Calculated properties

DFT (r2SCAN) gives hexagonal Ca3RhN3 (space group P63/m) a Re(ε) at 633 nm of 8.3 and an imaginary part of the relative permittivity at 633 nm of 1.4.

DFT (r2SCAN) predicts that rhombohedral SrPd2In (space group R-3m) has a Re(ε) at 633 nm of -3.3 and an imaginary part of the relative permittivity at 633 nm of 6.6.

DFT (r2SCAN) predicts that monoclinic AgAu2Zn4 (space group P21/m) has a Re(ε) at 633 nm of -22 and an imaginary part of the relative permittivity at 633 nm of 30.

DFT (r2SCAN) gives tetragonal CaPdGa2Al4 (space group P4/mmm) a Re(ε) at 633 nm of 2.3 and an imaginary part of the relative permittivity at 633 nm of 16.

DFT (r2SCAN) predicts that hexagonal Cu3SeS (space group P63mc) has a Re(ε) at 633 nm of 4.3 and an imaginary part of the relative permittivity at 633 nm of 0.95.

DFT (r2SCAN) predicts that Sc2Rh4GeSi (space group Amm2) has a Re(ε) at 633 nm of 5.9 and an imaginary part of the relative permittivity at 633 nm of 22.

DFT (r2SCAN) gives PtCu5Zn6 (space group Immm) a Re(ε) at 633 nm of -16 and an imaginary part of the relative permittivity at 633 nm of 3.8.

DFT (r2SCAN) predicts that orthorhombic Mg2Ag5Zn (space group Pbam) has a Re(ε) at 633 nm of -13 and an imaginary part of the relative permittivity at 633 nm of 7.9.

DFT (r2SCAN) predicts that monoclinic Y2Mg3Rh2 (space group C2/m) has a Re(ε) at 633 nm of -4.3 and an imaginary part of the relative permittivity at 633 nm of 16.

DFT (r2SCAN) gives orthorhombic SrZn2Al (space group Pnma) a Re(ε) at 633 nm of -1.9 and an imaginary part of the relative permittivity at 633 nm of 22.

DFT (r2SCAN) gives tetragonal LaYCu4Sn4 (space group P4mm) a Re(ε) at 633 nm of 0.02 and an imaginary part of the relative permittivity at 633 nm of 22.

DFT (r2SCAN) predicts that tetragonal ThNi2Ge2 (space group I4/mmm) has a Re(ε) at 633 nm of 3.3 and an imaginary part of the relative permittivity at 633 nm of 16.

DFT (r2SCAN) gives cubic Sc4GeAs3 (space group Pm-3m) a Re(ε) at 633 nm of 5.3 and an imaginary part of the relative permittivity at 633 nm of 10.

DFT (r2SCAN) gives orthorhombic LaNi6Zn6 (space group Immm) a Re(ε) at 633 nm of -11 and an imaginary part of the relative permittivity at 633 nm of 20.

DFT (r2SCAN) predicts that triclinic Au4Ge2Bi3 (space group P-1) has a Re(ε) at 633 nm of -17 and an imaginary part of the relative permittivity at 633 nm of 30.

DFT (r2SCAN) gives tetragonal Ca3MgSn12 (space group P4/mmm) a Re(ε) at 633 nm of -34 and an imaginary part of the relative permittivity at 633 nm of 19.

DFT (r2SCAN) predicts that cubic Sr3Pd4Ge4 (space group I-43m) has a Re(ε) at 633 nm of -1.6 and an imaginary part of the relative permittivity at 633 nm of 16.

DFT (r2SCAN) gives orthorhombic Ca4Al3Ge (space group Pmm2) a Re(ε) at 633 nm of -3.3 and an imaginary part of the relative permittivity at 633 nm of 18.

DFT (r2SCAN) predicts that Pd2PtCu5 (space group I4/mmm) has a Re(ε) at 633 nm of -11 and an imaginary part of the relative permittivity at 633 nm of 17.

DFT (r2SCAN) predicts that tetragonal TaNiRhPt (space group I-4m2) has a Re(ε) at 633 nm of 13 and an imaginary part of the relative permittivity at 633 nm of 20.

DFT (r2SCAN) predicts that orthorhombic Sc3Ag4Si4 (space group Immm) has a Re(ε) at 633 nm of 1.8 and an imaginary part of the relative permittivity at 633 nm of 17.

DFT (r2SCAN) predicts that tetragonal CaSc4Ni5 (space group P4/mmm) has a Re(ε) at 633 nm of -2.6 and an imaginary part of the relative permittivity at 633 nm of 7.3.

DFT (r2SCAN) gives Ti4Ga3 (space group P6/mmm) a Re(ε) at 633 nm of -2.7 and an imaginary part of the relative permittivity at 633 nm of 21.

DFT (r2SCAN) gives Ni5RhZn6 (space group Cmmm) a Re(ε) at 633 nm of -6.9 and an imaginary part of the relative permittivity at 633 nm of 17.